Calculated properties

At the r2SCAN meta-GGA level, NbAu4 [I4/mmm] shows a net spin moment of 0.00 μ_B/atom.
At the r²SCAN+U level, HfWO4 [P-1] (remark: the magnetic order is undecided) shows a net spin moment of 0.33 μ_B/atom.